* monolayer Bi2Te3 on AuIn2(111): r2SCAN+rVV10 with HSE06 band edges (remark: this method failed a lab check: a barrier's change between two contacts, against spectra) hole barrier height 1.37 eV
* Al3Nb gate electrode on a-HfO2: r2SCAN with HSE06 band edges (remark: a learned potential made the glass; doubtful) hole barrier height 4.35 eV
* monolayer BiOCl on Ni(111): r2SCAN+rVV10 with HSE06 band edges (remark: this method failed a lab check: a barrier's change between two contacts, against spectra) hole barrier height 3.85 eV
* Y3Co on amorphous SiO2: r2SCAN with HSE06 band edges (remark: a learned potential made the glass; doubtful) hole barrier height 6.03 eV
* Sb3Ta gate electrode on a-HfSiO4: r2SCAN with HSE06 band edges (remark: a learned potential made the glass; doubtful) hole barrier height 4.03 eV
* tetragonal TaO2(100)/cubic CsPbCl3(110) stack: r2SCAN+rVV10 with HSE06 band edges (remark: this method failed a lab check: a barrier's change between two metals on one substrate) hole barrier height 1.65 eV
* HfSr gate electrode on a-ZrO2: r2SCAN with HSE06 band edges (remark: a learned potential made the glass; doubtful) hole barrier height 4.35 eV
* Ir3Ca gate electrode on a-HfO2: r2SCAN with HSE06 band edges (remark: a learned potential made the glass; doubtful) hole barrier height 4.37 eV
* a-BaO on top of 4H-SiC: r2SCAN with hybrid band edges (remark: a learned potential made the glass) ΔE_v (barrier for holes) 0.663 eV
* AlHf on amorphous HfO2: r2SCAN with HSE06 band edges (remark: a learned potential made the glass; doubtful) hole barrier height 4.31 eV
* BaTi gate electrode on a-Al2O3: r2SCAN with HSE06 band edges (remark: a learned potential made the glass; doubtful) hole barrier height 5.11 eV
* AlMo gate electrode on a-HfSiO4: r2SCAN with HSE06 band edges (remark: a learned potential made the glass; doubtful) hole barrier height 4.90 eV
* Pt3Ba gate electrode on a-SiO2: r2SCAN with HSE06 band edges (remark: a learned potential made the glass; doubtful) hole barrier height 6.12 eV
* Pb3Tc gate electrode on a-HfO2: r2SCAN with HSE06 band edges (remark: a learned potential made the glass; doubtful) hole barrier height 3.78 eV
* Ga gate electrode on a-SiO2: r2SCAN with HSE06 band edges (remark: a learned potential made the glass; doubtful) hole barrier height 5.04 eV
* a-Al0.8Zr0.2O1.6 on top of 4H-SiC: r2SCAN with hybrid band edges (remark: a learned potential made the glass) ΔE_v (barrier for holes) 2.56 eV
* Hf3Nb gate electrode on a-SiO2: r2SCAN with HSE06 band edges (remark: a learned potential made the glass; doubtful) hole barrier height 5.49 eV
* Au3Co gate electrode on a-HfO2: r2SCAN with HSE06 band edges (remark: a learned potential made the glass; doubtful) hole barrier height 3.02 eV
* W3Mo on amorphous ZrO2: r2SCAN with HSE06 band edges (remark: a learned potential made the glass; doubtful) hole barrier height 3.87 eV
* a-Y0.6Ti0.4O1.7 on top of 4H-SiC: r2SCAN with hybrid band edges (remark: a learned potential made the glass) ΔE_v (barrier for holes) 2.45 eV
* Ti3Ag gate electrode on a-ZrO2: r2SCAN with HSE06 band edges (remark: a learned potential made the glass; doubtful) hole barrier height 4.19 eV
* Cu3Ni gate electrode on a-SiO2: r2SCAN with HSE06 band edges (remark: a learned potential made the glass; doubtful) hole barrier height 5.08 eV
* AlGa on amorphous Al2O3: r2SCAN with HSE06 band edges (remark: a learned potential made the glass; doubtful) hole barrier height 4.60 eV
* GaPb gate electrode on a-ZrO2: r2SCAN with HSE06 band edges (remark: a learned potential made the glass; doubtful) hole barrier height 3.81 eV
* Sb3V gate electrode on a-SiO2: r2SCAN with HSE06 band edges (remark: a learned potential made the glass; doubtful) hole barrier height 4.84 eV
* AlTa gate electrode on a-Al2O3: r2SCAN with HSE06 band edges (remark: a learned potential made the glass; doubtful) hole barrier height 4.59 eV
* AlCo gate electrode on a-ZrO2: r2SCAN with HSE06 band edges (remark: a learned potential made the glass; doubtful) hole barrier height 3.93 eV
* AuPd gate electrode on a-HfO2: r2SCAN with HSE06 band edges (remark: a learned potential made the glass; doubtful) hole barrier height 2.79 eV
* CoY gate electrode on a-SiO2: r2SCAN with HSE06 band edges (remark: a learned potential made the glass; doubtful) hole barrier height 6.18 eV
* Rh gate electrode on a-HfSiO4: r2SCAN with HSE06 band edges (remark: a learned potential made the glass; doubtful) hole barrier height 3.69 eV
* GaNi gate electrode on a-ZrO2: r2SCAN with HSE06 band edges (remark: a learned potential made the glass; doubtful) hole barrier height 3.85 eV
* Ti3La on amorphous ZrO2: r2SCAN with HSE06 band edges (remark: a learned potential made the glass; doubtful) hole barrier height 4.32 eV